First-principles data

r2SCAN meta-GGA predicts that SiC (P63mc) (4H polytype, in biaxial tension in (11-20), equal strains in the plane, free along its normal) has a distance between the Si-C neighbours that the load stretches most (at 10% biaxial strain) of 2.089 Å, a distance between the Si-C neighbours that the load stretches most (at 12% biaxial strain) of 2.139 Å, a distance between the Si-C neighbours that the load stretches most (at 14% biaxial strain) of 2.190 Å, a distance between the Si-C neighbours that the load stretches most (at 16% biaxial strain) of 2.244 Å, a distance between the Si-C neighbours that the load stretches most (at 18% biaxial strain) of 2.297 Å and a distance between the Si-C neighbours that the load stretches most (at 20% biaxial strain) of 2.349 Å.